With MACE-MPA-0 (machine-learned potential), we obtain for tetragonal La₂Cr₄SiGe₃C₂ in I4mm (remark: doubtful: the cell and its end members may not have kept one structure) an E_mix (ref. LaCr₂Si₂C and LaCr₂Ge₂C, both P4/mmm) of 2.189 meV per atom. With GGA-PBEsol, we obtain for LaCr2SiGeC in P4mm (remark: doubtful: the cell and its end members may not have kept one structure) an E_mix (ref. LaCr₂Si₂C and LaCr₂Ge₂C, both P4/mmm) of -1.502 meV per atom.